{"compound": "tetragonal LuPb₂", "space_group": "I4/mmm", "method": "HLE17", "DOS within ~0.2 eV of EF [states/eV per atom]": 0.802, "average band velocity magnitude at EF [10⁵ m/s]": 6.999}
{"compound": "tetragonal Hf₂TiOs", "space_group": "P4/mmm", "method": "WC", "DOS within ~0.4 eV of EF [states/eV per atom]": 1.138}
{"compound": "cubic Cu₃BiO₄", "space_group": "Pm-3n", "system": "neutral bismuth vacancy, 32-atom cell, from the pure elements", "method": "r2SCAN", "defect formation energy [eV]": 2.13}
{"compound": "monoclinic KGaSe₂", "space_group": "C2/c", "system": "arsenic incorporated on the selenium sublattice, 1 in 16", "method": "HSE06", "unit-cell edge length a [angstrom]": 8.561, "unit-cell parameter b [angstrom]": 10.94, "unit-cell parameter c [angstrom]": 6.307, "avg. dopant–NN distance (2 neighbors) [angstrom]": 2.456, "per-atom volume change ΔV/V0 [%]": 0.674}